Calculated properties

At the r2SCAN meta-GGA level, an In atom (bonded to 5 O; 3.55 Å from the defect) at an O vacancy holding one H (charge +1; as H on metal; the missing O was bonded to 2 In and 1 Zn; nearest metals In at 1.9 Å, In at 2.2 Å, Zn at 3.0 Å, Ga at 3.2 Å and In at 3.7 Å) in amorphous In-Ga-Zn-O (In:Ga:Zn = 3:1:1) (remark: such values missed their lab check, which had only other elements; a learned potential made the glass; includes a lasting rearrangement of the glass) shows a ¹¹⁵In quadrupolar coupling constant C_Q of 313 MHz and an electric field gradient asymmetry parameter of 0.55. At the LAK on r2SCAN geometries level, an In atom (bonded to 5 O and 1 H; to 6 O without the defect; 2.01 Å from the defect) at an O vacancy holding two H (charge 0; as two H on metals; the missing O was bonded to 3 In; nearest metals In at 2.0 Å, In at 2.1 Å, In at 2.3 Å, In at 2.8 Å and In at 3.3 Å) in amorphous In-Zn oxide (In:Zn = 5:1) (remark: such values missed their lab check, which had only other elements; a learned potential made the glass) shows a ¹¹⁵In quadrupolar coupling constant C_Q of -143 MHz. At the HSE06 hybrid DFT level, Al on Mo's site in free-standing monolayer 2H-MoTe2 (remark: a charge is only barely stable; such values missed their lab check) shows a charge-state transition level (+/0) referenced to the VBM of 0.00 eV, a charge-state transition level (+/0) under the CBM of 1.57 eV and an ε(+1/0) vs. vacuum of -5.21 eV. At the r2SCAN+rVV10 level, the etch step *Al + *OH + HCl(g) → *Al-Cl + H2O(g) (HCl turning OH into H2O) on a-Al2O3 surface, OH coverage 7.2 nm⁻² (1.11 nm² cell) (remark: not checked against measurements; one patch of a glass that a learned potential made; other bonds change too; the surface is metastable, as it has a lower form) shows an E_ads before reaction (negative = bound) of -0.54 eV. At the r2SCAN+rVV10 level, wurtzite AlN with Ca on 8.33% of the cation sites and Si on 8.33% of the cation sites ((0001) film at -1% biaxial strain, one quasi-random Al40Ca4Si4N48 cell) shows a ρ of 3.301 g/cm3, an effective polar phonon frequency normal to the c axis of 651 cm⁻¹ and an effective polar phonon frequency along the c axis of 589 cm⁻¹. According to DD-PBE0, an O vacancy holding one H in amorphous In-Ga oxide (In:Ga = 2:1) (mean over sites) (remark: a learned potential made the glass; not checked against measurements; leaves out sites that trap nothing, so probably too deep for the whole film; some of its traps are shallow in r2SCAN, and may ionise in a larger cell) has a charge-state transition level (+/−) under the CBM of -0.73 eV and a trap depth below EC of the (+1/-1) level, after any downhill migration hop in each charge state of -0.84 eV. According to HSE06 ΔSCF on r2SCAN geometries, a Zn atom (neighbours O at 1.96, 2.01, 2.09, 2.12 and 2.16 Å; nearest metal Zn at 2.92 Å) in amorphous In-Ga-Zn-O (In:Ga:Zn = 4:2:3) (defect-free, quenched sample 4) (remark: not checked against measurements; a learned potential made the glass) has a ΔBE(Zn 2p) relative to the Zn mean in the defect-free film of -0.23 eV. At the LDA on r2SCAN+rVV10 geometries level, an unsupported ultrathin film of rutile-phase TiO2 (P42/mnm) consisting of 6 cation planes parallel to (100) (2×2 cell, with 5 H2O taken up on each face per 54 Å² cell) (remark: not checked against measurements; some molecules are loosely bound and turn easily; sensitive to the arrangement of H) shows an abs. face-to-face vacuum-level offset of 0.01 eV. According to r2SCAN meta-GGA, an In atom (bonded to 5 O; 3.99 Å from the defect) at an O vacancy (charge 0; the missing O was bonded to 1 In, 1 Ga and 1 Zn; nearest metals Ga at 1.4 Å, Zn at 1.6 Å, In at 2.4 Å, Ga at 3.1 Å and In at 3.4 Å) in amorphous In-Ga-Zn-O (In:Ga:Zn = 1:3:2) (remark: not checked against measurements; a learned potential made the glass; with the core hole its sign may differ) has an In 1s binding energy shift without final-state effects, relative to the In average in the defect-free film of -0.29 eV and an initial-state In 1s core-level binding energy shift relative to the same atom in the defect-free structure of 0.03 eV. According to DFT-LDA, a B1-MgO/B1-BeO (110) superlattice (3 and 1 cation planes in turn, stress-free, space group Pm, pseudocubic axes a ≤ b, single domain at 0 K and fixed strain) (remark: not checked against measurements; r2SCAN+rVV10 misses the rise in permittivity seen in real (Be,Mg)O films) has a mean static relative permittivity of 9.05, an out-of-plane static relative permittivity of 8.06, a static κ along the a axis of 8.60, a static κ along the b axis of 8.60 and a static εr along c of 9.95. At the HSE06 hybrid DFT level, ZrCu2Zn in Fm-3m, #225 (r2SCAN structure) shows a G/A (ballistic) across (001) of 0.429 ×10¹⁵ S/m², a G/A (ballistic) across (110) of 0.452 ×10¹⁵ S/m² and a G/A (ballistic) across (111) of 0.464 ×10¹⁵ S/m². At the PBE0-D3(BJ)//ωB97X-D3(BJ) level, the appearance of S⁺ from gaseous AsS2 under electron impact (co-products: AsS + 2 e⁻) (remark: not checked against measurements) shows a thermochemical threshold at 0 K of 13.16 eV.